First-principles data

When monoclinic InGa3Al2N6 [C2, no. 5] is calculated with DFT-HSE06, the calculated direct band gap is 3.092 eV.
When rhombohedral NaYTl2Cl6(11-20) [R-3, no. 148] (15.0-Å-thick slab) is calculated with DFT-HSE06, the calculated direct band gap is 4.778 eV.
When orthorhombic FrAgS(010) [Cmcm, no. 63] (13.7-Å-thick slab) is calculated with DFT-HSE06, the calculated direct band gap is 2.212 eV.
When trigonal LaTlI [P-3m1, no. 164] is calculated with HSE06+D3, the calculated direct band gap is 1.154 eV.
When tetragonal Sn4GeTe5(100) [I4, no. 79] (19.7-Å-thick slab) is calculated with DFT (LDA), the calculated direct band gap is 0.760 eV.
We ran GW (G₀W₀@r²SCAN) on the (10-10) surface of Al3As2Sb [P63mc] (7.1 Å film) and found that its calculated direct band gap is 2.284 eV.
When the (0001) surface plane of rhombohedral magnesium orthovanadate (Mg3V2O8) [R-3m, no. 166] (9.1-Å-thick slab) is calculated with HSEsol, the calculated direct band gap is 2.964 eV. As measured, bulk Mg3V2O8 (Cmce) has an optical gap of 3.85 eV (fundamental absorption boundary, optical absorption).
We ran TPSS on monoclinic AcHO2(010) [P21/m, no. 11] (12.2-Å-thick slab) and found that its calculated direct band gap is 2.977 eV.
When the (11-20) surface of Pb4CdS3Se2 [R3m] (8.3 Å film) is calculated with DFT-HSE06, the calculated direct band gap is 2.287 eV.
We ran HSEsol on the (11-20) surface plane of rhombohedral cadmium(II) sulfide (CdS) [R3m, no. 160] (4.1-Å-thick slab) and found that its calculated direct band gap is 3.152 eV. In the lab, bulk CdS (P63mc) shows a band gap of 2.4 eV (bulk).
We ran r²SCAN+D3(BJ)-ATM on rhombohedral ZnAlPS(11-20) [R3m, no. 160] (17.2-Å-thick slab) and found that its calculated direct band gap is 2.507 eV.
We ran HISS on the (010) surface of K2Cd3SnP4 [Cm] (8.6 Å film) and found that its calculated direct band gap is 1.348 eV.
When orthorhombic InGaNAs(110) [Pmc21, no. 26] (6.6-Å-thick slab) is calculated with HISS+SOC, the calculated direct band gap is 2.133 eV.
When orthorhombic Al2GaP2As(010) [Imm2, no. 44] (7.8-Å-thick slab) is calculated with HSE06@PBE, the calculated direct band gap is 2.454 eV.
When monoclinic Ga2SSeTe(010) [Cc, no. 9] (13.7-Å-thick slab) is calculated with DFT-r2SCAN, the calculated direct band gap is 1.224 eV.
When hexagonal Ca3InN3 [P63/m, no. 176] is calculated with HISS+SOC, the calculated direct band gap is 2.372 eV.
When trigonal TiP2O6F2 [P-3m1, no. 164] is calculated with rVV10, the calculated direct band gap is 2.281 eV.
When a sheet of TiSnS3Se [Cm] (2 layers) is calculated with HSE06+D3(BJ), the calculated direct band gap is 1.295 eV.
We ran DFT-PBEsol on tetragonal Y4ScSb5(100) [I4/m, no. 87] (4.8-Å-thick slab) (remark: doubtful: the gap is so narrow that the bands may be crossed or inverted) and found that its calculated direct band gap is 0.303 eV.
We ran MVS on a 2D sheet of triclinic SbBO3 [P-1, no. 2] (4-layer stack) and found that its calculated direct band gap is 4.173 eV.
When Zr2S3Se [C2/m] is calculated with HLE17, the calculated direct band gap is 1.188 eV.
We ran AM05 on the (10-11) surface plane of trigonal barium metatantalate (BaTa2O6) [P-31m, no. 162] (10.7-Å-thick slab) and found that its calculated direct band gap is 4.392 eV. When bulk BaTa2O6 (tetragonal, P4/mbm) is measured, the band gap is 3.8 eV.
When a slab cut parallel to the (100) plane of Cd2HgTe3 (approximately 14 Å in thickness, {11-20}-oriented in the parent hexagonal frame, sulfur in place of the outermost tellurium) is calculated with DFT-HSE06, the calculated direct band gap is 1.606 eV.
We ran DFT (LDA) on a 2D sheet of rhombohedral strontium iodide (SrI2) [R-3m, no. 166] (3-layer stack) and found that its calculated direct band gap is 3.982 eV.